Simulation summary

Task: estimate the r²SCAN result for Ir [No. 225] (hydrostatic tensile loading) (remark: past the first instability in r2SCAN).
Answer: strain energy (at 8% mean linear strain) 704.2 meV/atom, strain energy (at 10% mean linear strain) 1019.0 meV/atom, strain energy (at 12% mean linear strain) 1360.5 meV/atom, strain energy (at 14% mean linear strain) 1719.1 meV/atom, strain energy (at 16% mean linear strain) 2086.7 meV/atom and strain energy (at 18% mean linear strain) 2457.4 meV/atom